Simulation summary

compound, symmetry, system, method, remark, result
lautite (CuAsS), #62, -, DFT-PBE, -, mean density of states in a window of roughly ±0.4 eV centred on EF 0.102 states/eV per atom
TiNbRu4Al2, R-3m, "Zn substituting for Al, 12.5% Zn", DFT-PBEsol, doubtful, mean density of states in a window of roughly ±0.4 eV centred on EF 0.519 states/eV per atom
HfZr2TiSi4, #6, -, LAK, -, mean density of states in a window of roughly ±0.4 eV centred on EF 0.298 states/eV per atom
WTiRu2O8, Cmm2, "F substituting for O (site 1 of 4), 6.25% F", DFT-r2SCAN, "doubtful: the average over energy may be far from the value at the Fermi level itself, and can even change the other way", mean density of states in a window of roughly ±0.4 eV centred on EF 0.351 states/eV per atom
α-Sn, Fd-3m, -, DFT-r2SCAN, -, mean density of states in a window of roughly ±0.4 eV centred on EF 0.055 states/eV per atom; max. Γ phonon freq. (computed cell) 188.9 cm⁻¹
NbSiC2, P3m1, "Mo substituting for Nb (site 2 of 2), 1 in 8", DFT-r2SCAN, -, mean density of states in a window of roughly ±0.4 eV centred on EF 0.291 states/eV per atom
HfW2NbO8, P2/m, "neutral O vacancy (next to 2 Nb and 1 W), 24-atom cell", DFT-r2SCAN, -, mean density of states in a window of roughly ±0.4 eV centred on EF 0.302 states/eV per atom
LaRu2Si2, I4/mmm, "neutral Ru vacancy, 25-atom cell", DFT-PBE, -, mean density of states in a window of roughly ±0.4 eV centred on EF 0.545 states/eV per atom